Calculated properties

| Crystal | System | Functional | Remark | Result |
|---|---|---|---|---|
| (101) surface of α-cristobalite SiO2 with an areal chlorine density of 4.9 nm⁻² | inhibitor layer of aniline (bound by aniline + Cl* → C6H6N* + HCl), 1.63 nm² supercell | rev-vdW-DF2//r2SCAN+rVV10 | r2SCAN+rVV10 missed its lab check on layers' densities and losses; this layer may not form | mean reaction energy of the molecules added between 0 and 0.6 per nm² 0.10 eV; mean reaction energy of the molecules added between 0.6 and 1.2 per nm² 0.02 eV; mean reaction energy of the molecules added between 1.2 and 1.8 per nm² -0.06 eV; mean reaction energy of the molecules added between 1.8 and 2.5 per nm² -0.05 eV; mean reaction energy of the molecules added between 2.5 and 3.1 per nm² 0.11 eV; mean reaction energy of the molecules added between 3.1 and 3.7 per nm² -0.13 eV |
| bare (110)-oriented tungsten surface | ordered monolayer of the thiol C12H26S (R-SH → RS* + ½ H2, R = dodecyl) | r2SCAN+rVV10 on rev-vdW-DF2 geometries | not checked against measurements; a small difference, which magnifies errors | differential reaction energy per molecule from 3.54 to 4.04 molecules/nm² (negative = favorable) -3.8 eV; differential reaction energy per molecule from 4.04 to 4.72 molecules/nm² (negative = favorable) -3.5 eV |
| amorphous Al2O3 with 7.2×10¹⁴ OH/cm² | inhibitor layer of chlorotrimethylsilane (bound by SiMe3Cl + H* → SiC3H9* + HCl), 1.11 nm² supercell | ωB97M-V//r2SCAN+rVV10 | r2SCAN+rVV10 missed its lab check on layers' densities and losses; one patch of a glass that a learned potential made; the slab has a lower form | mean reaction energy of the molecules added between 0 and 0.9 per nm² -0.44 eV; mean reaction energy of the molecules added between 0.9 and 1.8 per nm² -0.46 eV; mean reaction energy of the molecules added between 1.8 and 2.7 per nm² -0.45 eV; mean reaction energy of the molecules added between 2.7 and 3.6 per nm² 0.29 eV |
| bare (-111)-oriented monoclinic ZrO2 surface | ordered monolayer of the phosphonic acid C12H27O3P (R-PO(OH)2 → RPO3H* + H*, R = dodecyl, H* on a surface anion) | BEEF-vdW on rev-vdW-DF2 geometries | not checked against measurements; a small difference, which magnifies errors; at one density or more, a proton has passed between the heads, so the equation gives their average form; at one density or more, protons moved, so the layer isn't quite the equation's product | differential reaction energy per molecule from 2.25 to 4.51 molecules/nm² (negative = favorable) -1.6 eV |
| amorphous HfO2 with 6.7 OH per nm² | inhibitor layer of pinacolborane (bound by HBpin + H* → BC6H12O2* + H2), 1.19 nm² cell | optB88-vdW//r2SCAN+rVV10 | r2SCAN+rVV10 missed its lab check on layers' densities and losses; one patch of a glass that a learned potential made; sensitive to the site | mean reaction energy of the molecules added between 0 and 0.8 per nm² -1.89 eV; mean reaction energy of the molecules added between 0.8 and 1.7 per nm² -1.76 eV; mean reaction energy of the molecules added between 1.7 and 2.5 per nm² -1.58 eV |
| pristine (100) face of TiN | ordered monolayer of the thiol C12H26S (R-SH → RS* + ½ H2, R = dodecyl) | optB88-vdW on rev-vdW-DF2 geometries | not checked against measurements; a small difference, which magnifies errors | differential reaction energy per molecule from 3.20 to 3.74 molecules/nm² (negative = favorable) -2.4 eV; differential reaction energy per molecule from 3.74 to 4.48 molecules/nm² (negative = favorable) -3.1 eV |
| bare Ru(0001) | ordered monolayer of the thiol C11H22S (R-SH → RS* + ½ H2, R = undec-10-enyl) | BEEF-vdW on rev-vdW-DF2 geometries | not checked against measurements; a small difference, which magnifies errors | differential reaction energy per molecule from 3.97 to 4.54 molecules/nm² (negative = favorable) -2.5 eV; differential reaction energy per molecule from 4.54 to 5.29 molecules/nm² (negative = favorable) -3.4 eV |
| bare (111)-oriented copper surface | ordered monolayer of the phosphonic acid C6H7O3P (R-PO(OH)2 → RPO3* + H2, R = phenyl) | r2SCAN+rVV10 on rev-vdW-DF2 geometries | not checked against measurements; a small difference, which magnifies errors; at one density or more, includes a rearrangement of the surface; at one density or more, without spin, though the layer may be magnetic | differential reaction energy per molecule from 4.55 to 5.21 molecules/nm² (negative = favorable) 5.8 eV |